Calculated properties

optB88-vdW predicts that TaNbAs2P2 (P-1) (remark: doubtful: it includes the strain energy of another functional's geometry) has a mixing energy relative to NbAsP and TaAsP in the C2/m structure of -0.804 meV atom⁻¹.